Computed values

Compound; Symmetry; System; Method; Remark; Result
silicon carbide; Cmmm; under 9 GPa; PET-MAD-S 1.6+D3(BJ) (machine-learned potential); doubtful: it relaxed to a cell whose proportions differ from the given one's by over 8%; lowest optical phonon at the zone centre (negative if imaginary) 268.3 cm⁻¹
Ti₅Mo; P4/mmm; -; PET-MAD-S 1.6 (machine-learned potential); -; lowest optical phonon at the zone centre (negative if imaginary) 80.70 cm⁻¹
ZrPb2CGe2; I-4m2; -; HSE; -; lowest optical phonon at the zone centre (negative if imaginary) -64.34 cm⁻¹
MoVN2; P-6; -; GGA-PBEsol; -; "lowest optical phonon at the zone centre (negative if imaginary) 220.6 cm⁻¹; resistivity from phonons at 300 K (in the basal plane) 13.22 μΩ cm; resistivity from phonons at 300 K (along c) 10.34 μΩ cm; electron-phonon coupling constant λ 0.363; electrons' mean free path at 300 K 7.689 nm"
Sr₃Al₂As₄; C2/c; +0.75% (100) biaxial strain; r²SCAN; -; "lowest optical phonon at the zone centre (negative if imaginary) 55.22 cm⁻¹; mean electronic relative permittivity 7.975; long-wavelength refractive index (mean over directions) 2.824"
NbW3Mo2C3; P3m1; -; PET-MAD-S 1.6 (machine-learned potential); -; lowest optical phonon at the zone centre (negative if imaginary) 51.09 cm⁻¹
Ru3Ni3Ge2Si; P-62m; -; GGA-PBEsol; -; lowest optical phonon at the zone centre (negative if imaginary) 140.5 cm⁻¹
PbSiGe2; C2/m; on the lattice of SnSiGe2; PET-OMAD-S (machine-learned potential); -; lowest optical phonon at the zone centre (negative if imaginary) 18.19 cm⁻¹
Ga₂SeS; P3m1; [1-100] axis strained uniaxially by +1.5%; rVV10; -; lowest optical phonon at the zone centre (negative if imaginary) 20.71 cm⁻¹
Sc₂O; P6₃mc; -; GGA-PBEsol; -; lowest optical phonon at the zone centre (negative if imaginary) 38.67 cm⁻¹
BaAg₂; P6/mmm; -; HSEsol; -; lowest optical phonon at the zone centre (negative if imaginary) 69.17 cm⁻¹
LuCoIrGe₂; I-4m2; +1.5% (001) biaxial strain; GGA-PBEsol; -; lowest optical phonon at the zone centre (negative if imaginary) 86.59 cm⁻¹
hexagonal InGaO₃; P6₃/mmc; [11-20] axis strained uniaxially by -1.5%; GGA-PBEsol; -; "lowest optical phonon at the zone centre (negative if imaginary) 81.56 cm⁻¹; mean electronic relative permittivity 4.585; long-wavelength refractive index (mean over directions) 2.141"
LiNbSe₃; R3c; -; GGA-PBEsol; -; lowest optical phonon at the zone centre (negative if imaginary) 32.78 cm⁻¹
Mg₂GaSi; Amm2; [100] axis strained uniaxially by -2.25%; SevenNet-l3i5 (machine-learned potential); -; lowest optical phonon at the zone centre (negative if imaginary) 87.66 cm⁻¹
K₂ScInO₄; P2/m; -; r2SCAN+D3(BJ); -; "lowest optical phonon at the zone centre (negative if imaginary) 117.0 cm⁻¹; mean electronic relative permittivity 3.596; long-wavelength refractive index (mean over directions) 1.896"